Computed values

The reaction MoCl5 → MoCl5* (between the inhibitors) at a full inhibitor layer of CF3C2H4SH (bound by CF3C2H4SH → C3H4SF3* + ½ H2; 6.1 per nm²), less one molecule per cell, on clean (110) surface of tungsten (1.48 nm² surface unit cell, gas-phase pressure of 10 Pa) was studied in transition-state theory on r²SCAN+rVV10 (remark: not checked against measurements; from a constrained structure, not a true saddle; the inhibitors move aside, over an unknown barrier; the reference layer relaxed to a lower form; the top may be a constrained point on the way into the layer; with estimated vibrations), where its log10 of the prefactor of the reaction from the adsorbed state in s⁻¹ (400 °C) equals 11.8 and its log10 of the rate constant of the reaction from the adsorbed state in s⁻¹ (400 °C) equals 3.0.